First-principles data

crystal	case	theory	remark	result
InAlP2 (P-4m2) with C on 3.12% of the P sites (6.8×10²⁰ cm⁻³)	ordered alloy, periodic array of neutral dopants, at the undoped r2SCAN lattice, no spin-orbit coupling	TASK on r²SCAN geometries	not checked against measurements	dopant scattering potential for holes (rms matrix element times cell volume, between states 0.55 Å⁻¹ apart and 0.19 eV from the band edge) 30 eV Å³
InP (F-43m) at a substitutional Ca doping level of 6.1×10²⁰ cm⁻³ (In-site dopant fraction x = 3.12%)	periodic dopant array, charge state q = 0, cell fixed to the undoped r2SCAN+rVV10 lattice, no SOC	LAK on r²SCAN geometries	not checked against measurements	dopant scattering potential for holes (rms matrix element times cell volume, between states 0.53 Å⁻¹ apart and 0.23 eV from the band edge) 49 eV Å³
heavily antimony-doped ZnTe (F-43m, 1.1×10²¹ dopant atoms/cm³ on 6.25% of the tellurium sites)	periodic dopant array, charge state q = 0, cell fixed to the undoped r2SCAN+rVV10 lattice, no SOC	TASK on r²SCAN geometries	not checked against measurements	dopant scattering potential for holes (rms matrix element times cell volume, between states 0.73 Å⁻¹ apart and 0.23 eV from the band edge) 160 eV Å³